DFT results

Formula & System & Theory & Remark & Shortest edge of the pseudocubic cell [Å] & Middle edge of the pseudocubic cell [Å] & Longest edge of the pseudocubic cell [Å] \\
\hline
Y-doped tetragonal HfO2 (P42/nmc, 12.5% cation substitution, 3.12% of O sites vacant for charge compensation) with dopants sequentially filling adjacent cation planes perpendicular to the b axis of the polar phase & stress-free, Hf28Y4O62 cell & r²SCAN+rVV10 & the tetragonal cell is distorted, and is tetragonal only on average & 5.105 & 5.111 & 5.135 \\
antipolar orthorhombic (Pbca) Hf0.5Zr0.5O2 with Sr on 3.12% of the cation sites and compensating vacancies on 1.56% of the O sites & clamped to the polar phase's (001) plane at +1% biaxial strain, in its own lowest orientation, one quasi-random Zr16Hf15SrO63 cell & r²SCAN+rVV10 & not checked against measurements & 4.992 & 5.097 & 5.314 \\
antipolar o-Hf0.5Zr0.5O2 (Pbca) with 6.25% Ba cation substitution compensated by 3.12% vacancies on the O sublattice & clamped to the polar phase's (001) plane at 0% biaxial strain, in its own lowest orientation, one quasi-random Hf15Zr15Ba2O62 cell & r²SCAN+rVV10 & not checked against measurements & 5.035 & 5.118 & 5.297 \\
tetragonal (P42/nmc) Hf0.75Zr0.25O2 with Si on 6.25% of the cation sites & stress-free, one quasi-random Hf23Zr7Si2O64 cell & DFT-r2SCAN & not checked against measurements; the tetragonal cell is distorted, and is tetragonal only on average & 5.047 & 5.057 & 5.219 \\
antipolar orthorhombic Pbca HfO2 with a cerium cation fraction of 12.5% & clamped to the polar phase's (001) plane at 0% biaxial strain, in its own lowest orientation, one quasi-random Hf28Ce4O64 cell & DFT-r2SCAN & not checked against measurements & 5.085 & 5.106 & 5.289 \\
polar Pca2₁ HfO2 with cation-site fractions of 6.25% Y and 6.25% Nb & clamped to the polar phase's (001) plane at 0% biaxial strain, in its own lowest orientation, one quasi-random Hf28Y2Nb2O64 cell & DFT-PBEsol & not checked against measurements & 5.029 & 5.054 & 5.236 \\
tetragonal (P42/nmc) HfO2:Tb with Tb at a cation-site fraction of 6.25% and compensating V_O at an O-site fraction of 1.56% & stress-free, one quasi-random Hf30Tb2O63 cell & DFT-HSE06 & not checked against measurements; the tetragonal cell is distorted, and is tetragonal only on average & 5.084 & 5.104 & 5.185 \\
polar orthorhombic (Pca21) HfO2 with Ti on 6.25% of the cation sites & clamped to the polar phase's (001) plane at 0% biaxial strain, in its own lowest orientation, one quasi-random Hf30Ti2O64 cell & r²SCAN+rVV10 & not checked against measurements & 4.999 & 5.030 & 5.222 \\
antipolar Pbca phase of Hf0.75Zr0.25O2 with uncompensated oxygen vacancies at 6.25% of the oxygen sites & stress-free, one quasi-random Hf24Zr8O60 cell & DFT-r2SCAN & not checked against measurements & 5.017 & 5.042 & 5.235 \\
antipolar Pbca phase of ZrO2 with uncompensated oxygen vacancies at 3.12% of the oxygen sites & clamped to the polar phase's (001) plane at -2% biaxial strain, in its own lowest orientation, Zr32O62 cell & DFT-PBEsol & not checked against measurements & 4.951 & 5.149 & 5.247 \\
P21/c monoclinic phase of HfO2 with Sr dopants on 6.25% of cation sites and Nb co-dopants on 12.5% & stress-free, one quasi-random Hf26Nb4Sr2O64 cell & r²SCAN+rVV10 & not checked against measurements & 5.112 & 5.202 & 5.259 \\
centrosymmetric tetragonal P42/nmc Hf0.5Zr0.5O2 with Se on 6.25% of the anion positions & stress-free, one quasi-random Hf16Zr16O60Se4 cell & DFT-r2SCAN & not checked against measurements; the tetragonal cell is distorted, and is tetragonal only on average & 5.167 & 5.199 & 5.411 \\
polar orthorhombic (Pca21) ZrO2 with Be on 3.12% of the cation sites and compensating vacancies on 1.56% of the O sites & clamped to the polar phase's (111) plane at 0% biaxial strain, in its own lowest orientation, one quasi-random Zr31BeO63 cell & DFT-PBEsol & not checked against measurements & 5.054 & 5.065 & 5.259 \\
tetragonal (P42/nmc) HfO2 with Al on 6.25% of the cation sites, Gd on 6.25% of the cation sites and compensating vacancies on 3.12% of the O sites & stress-free, one quasi-random Hf28Al2Gd2O62 cell & DFT-r2SCAN & not checked against measurements; the tetragonal cell is distorted, and is tetragonal only on average & 5.093 & 5.096 & 5.156 \\
antipolar o-ZrO2 (Pbca) with 6.25% La cation substitution compensated by 1.56% vacancies on the O sublattice & clamped to the polar phase's (001) plane at +1% biaxial strain, in its own lowest orientation, one quasi-random Zr30La2O63 cell & DFT-r2SCAN & not checked against measurements & 5.041 & 5.150 & 5.370 \\
vacancy-compensated Nd-doped Pca2₁ HfO2, Nd on 6.25% of cation sites and vacancies on 1.56% of O sites & clamped to the polar phase's (111) plane at 0% biaxial strain, in its own lowest orientation, one quasi-random Hf30Nd2O63 cell & r²SCAN+rVV10 & not checked against measurements & 5.043 & 5.088 & 5.254 \\
P21/c monoclinic phase of HfO2 with Y dopants on 6.25% of cation sites and V co-dopants on 6.25% & stress-free, one quasi-random Hf28Y2V2O64 cell & DFT (LDA) & not checked against measurements & 5.040 & 5.135 & 5.227 \\
HfO2 + 6.25 at.% Al + 6.25 at.% Nb (cation basis), orthorhombic Pbca, antipolar & clamped to the polar phase's (001) plane at 0% biaxial strain, in its own lowest orientation, one quasi-random Hf28Al2Nb2O64 cell & DFT (LDA) & not checked against measurements & 4.941 & 4.958 & 5.179 \\
vacancy-compensated Ga-doped Pca2₁ ZrO2, Ga on 6.25% of cation sites and vacancies on 1.56% of O sites & clamped to the polar phase's (001) plane at +1% biaxial strain, in its own lowest orientation, one quasi-random Zr30Ga2O63 cell & r²SCAN+rVV10 & not checked against measurements & 5.026 & 5.101 & 5.314 \\
vacancy-compensated Mg-doped Pca2₁ Hf0.5Zr0.5O2, Mg on 6.25% of cation sites and vacancies on 3.12% of O sites & clamped to the polar phase's (111) plane at -2% biaxial strain, in its own lowest orientation, one quasi-random Hf15Zr15Mg2O62 cell & DFT-PBEsol & not checked against measurements & 5.016 & 5.033 & 5.182 \\
HfO2 + 12.5 at.% Sc + 6.25 at.% Mo (cation basis), orthorhombic Pbca, antipolar & stress-free, one quasi-random Hf26Sc4Mo2O64 cell & DFT (LDA) & not checked against measurements & 4.933 & 4.988 & 5.162 \\
vacancy-compensated Al-doped Pca2₁ Hf0.5Zr0.5O2, Al on 12.5% of cation sites and vacancies on 3.12% of O sites & clamped to the polar phase's (111) plane at 0% biaxial strain, in its own lowest orientation, one quasi-random Hf14Zr14Al4O62 cell & DFT-PBEsol & not checked against measurements; the best-oriented polar phase is strongly distorted & 4.988 & 5.031 & 5.216 \\
non-polar orthorhombic (Pbcn) HfO2 with Mg on 6.25% of the cation sites and Nb on 12.5% of the cation sites & stress-free, one quasi-random Hf26Nb4Mg2O64 cell & r²SCAN+rVV10 & not checked against measurements & 4.890 & 5.165 & 5.664 \\
O-deficient orthorhombic Pca2_1 ZrO2 with uncompensated vacancies on 1.56% of the O sites & clamped to the polar phase's (001) plane at 0% biaxial strain, in its own lowest orientation, Zr32O63 cell & r²SCAN+rVV10 & not checked against measurements & 5.061 & 5.074 & 5.270 \\